At the r2SCAN+U fit to orders, Monte Carlo level, rhombohedral Ac4NiMn3O12 (R-3) shows a T_C (energy-mapping method) of 443 K.

According to r2SCAN+rVV10 fit to orders, Monte Carlo, cadmium chromium selenide spinel has a T_C (energy-mapping method) of 164 K. In experiments on it, the Curie temperature is 129 K.

According to r2SCAN+rVV10 fit to orders, Monte Carlo, orthorhombic Cr2Se2S (Pna21) has a T_C (energy-mapping method) of 378 K.

According to r2SCAN fit to orders, Monte Carlo, monoclinic Zn3Fe2SiS8 (Pc) (transition: Curie) has a T_C (energy-mapping method) of 688 K.

At the r2SCAN+rVV10 fit to orders, Monte Carlo level, tetragonal CrTeI (I41md) shows a T_C (energy-mapping method) of 278 K.

According to r2SCAN+U fit to orders, Monte Carlo, monoclinic CrV3O8 (C2) has a T_C (energy-mapping method) of 145 K.

At the r2SCAN+U fit to orders, Monte Carlo level, VOF (P41212) (transition: Curie) shows a T_C (energy-mapping method) of 162 K.

According to r2SCAN+U fit to orders, Monte Carlo, rhombohedral Ac2NiMnO6 (R-3) has a T_C (energy-mapping method) of 331 K.

At the r2SCAN+U fit to orders, Monte Carlo level, triclinic trivanadium pentoxide (V3O5) (P-1) shows a T_C (energy-mapping method) of 135 K.